Q: What does transition-state theory on ωB97M-V//r2SCAN+rVV10 give for the reaction PhSH → SPh* + H* (by S-H scission, opening one of the surface's Si-O bonds; PhSH = benzenethiol) on non-crystalline SiO2 with 4.1 surface OH groups per square nanometer (1.45 nm² supercell, gas pressure 10 Pa) (remark: r2SCAN+rVV10 missed its lab check on sticking probabilities; one patch of a glass that a learned potential made; the slab has a lower form; with estimated vibrations)?
A: The log10 of the rate constant of the reaction from the adsorbed state in s⁻¹ (250 °C) is -4.3.